MnFeTe2 (10-10) (space group P-3m1), film 7.2 angstroms in thickness by LDA (remark: doubtful) → density of electronic states g(E) within roughly 0.2 eV on either side of the Fermi level 1.163 states/eV per atom, spin polarization around the Fermi energy -28.67 %
In2Bi (space group P63/mmc), (11-20) surface, 11.0 Å film by LDA (remark: doubtful) → density of electronic states g(E) within roughly 0.2 eV on either side of the Fermi level 0.495 states/eV per atom
Ti4S4TeSe3 (space group P3m1), 2D form, number of layers: 2 by r²SCAN+D3(BJ)-ATM+SOC → density of electronic states g(E) within roughly 0.2 eV on either side of the Fermi level 0.226 states/eV per atom
Zr3RuW2Si3 (010) (space group Amm2), film 12.2 angstroms in thickness by PBE → density of electronic states g(E) within roughly 0.2 eV on either side of the Fermi level 0.770 states/eV per atom
Ni2Cu3Al5 (space group P4/mmm) by PBE → density of electronic states g(E) within roughly 0.2 eV on either side of the Fermi level 0.225 states/eV per atom, Voigt–Reuss–Hill shear modulus 56.43 GPa, isotropic Young's modulus in the Voigt–Reuss–Hill (VRH) scheme 148.7 GPa, C11 170.0 GPa, C12 117.8 GPa, C13 121.5 GPa
Nb2C, (10-10) film, about 8 Å thick, with W for the outermost Nb by PBE → density of electronic states g(E) within roughly 0.2 eV on either side of the Fermi level 0.749 states/eV per atom
Ag3Zn (space group Pm-3m), (111) surface, 6.9 Å film by PBEsol (remark: doubtful) → density of electronic states g(E) within roughly 0.2 eV on either side of the Fermi level 0.329 states/eV per atom
PaC2 (space group I4/mmm), (001) surface, 9.1 Å film by r2SCAN → density of electronic states g(E) within roughly 0.2 eV on either side of the Fermi level 0.741 states/eV per atom
CoNiGe2 (010) (space group Pmc21), film 17.9 angstroms in thickness by PBE → density of electronic states g(E) within roughly 0.2 eV on either side of the Fermi level 0.392 states/eV per atom
Ni2MnGa (space group I4/mmm) by PBE → density of electronic states g(E) within roughly 0.2 eV on either side of the Fermi level 0.425 states/eV per atom, average electron speed at the Fermi level 4.816 10⁵ m/s, spin polarization around the Fermi energy 9.66 %, highest spin magnetic moment among all atomic sites 3.156 μB; vs experiment: Ni2MnGa (L2_1, Fm-3m): ordered moment = 3.86 μB (for Mn)
β-ZrSi (010), film 19.8 angstroms in thickness by LDA → density of electronic states g(E) within roughly 0.2 eV on either side of the Fermi level 0.584 states/eV per atom
CuSi2P3 (space group P3m1), (11-20) surface, 5.6 Å film by PBE → density of electronic states g(E) within roughly 0.2 eV on either side of the Fermi level 0.457 states/eV per atom
NaHg2 (10-10) (space group P6/mmm), film 13.5 angstroms in thickness by LDA → density of electronic states g(E) within roughly 0.2 eV on either side of the Fermi level 0.377 states/eV per atom
RhCuAl4 (space group I422) by PBEsol (remark: doubtful) → density of electronic states g(E) within roughly 0.2 eV on either side of the Fermi level 0.358 states/eV per atom
Cr (space group Im-3m), (111) surface, 8.9 Å film by PBEsol → density of electronic states g(E) within roughly 0.2 eV on either side of the Fermi level 0.904 states/eV per atom
MnP-type NiSi (space group Pnma), (001) surface, 11.3 Å film by LDA → density of electronic states g(E) within roughly 0.2 eV on either side of the Fermi level 0.406 states/eV per atom
Mo (space group Im-3m), (001) surface, 9.5 Å film by PBE → density of electronic states g(E) within roughly 0.2 eV on either side of the Fermi level 0.990 states/eV per atom
WSi2, film with its surfaces parallel to the (001) planes, thickness ≈ 12 Å, As substituted for the outermost Si by r2SCAN → density of electronic states g(E) within roughly 0.2 eV on either side of the Fermi level 0.632 states/eV per atom
AcH2 (space group Fm-3m) by PBEsol → density of electronic states g(E) within roughly 0.2 eV on either side of the Fermi level 0.300 states/eV per atom, average electron speed at the Fermi level 5.697 10⁵ m/s
fluorite-type CoSi2 (space group Fm-3m) by PBEsol → density of electronic states g(E) within roughly 0.2 eV on either side of the Fermi level 0.339 states/eV per atom, average electron speed at the Fermi level 7.527 10⁵ m/s
AuGa (space group Pnma), (100) surface, 9.3 Å film by r2SCAN → density of electronic states g(E) within roughly 0.2 eV on either side of the Fermi level 0.359 states/eV per atom
SiWO4 (space group Cmmm), (100) surface, 9.5 Å film by PBEsol → density of electronic states g(E) within roughly 0.2 eV on either side of the Fermi level 0.113 states/eV per atom
ZrGa3 (space group I4/mmm) by PBE → density of electronic states g(E) within roughly 0.2 eV on either side of the Fermi level 0.287 states/eV per atom, average electron speed at the Fermi level 7.220 10⁵ m/s
SrAg2AlSb (100) (space group I4mm), film 8.9 angstroms in thickness by PBE+D3(BJ) (remark: doubtful) → density of electronic states g(E) within roughly 0.2 eV on either side of the Fermi level 0.408 states/eV per atom